First-principles data

optB88-vdW predicts that orthorhombic PtSi(010) (Pnma, #62) (d_slab = 5.4 Å) has a workfunction of 5.04 eV. Experiment gives PtSi (Pnma) a work function of 4.97 eV.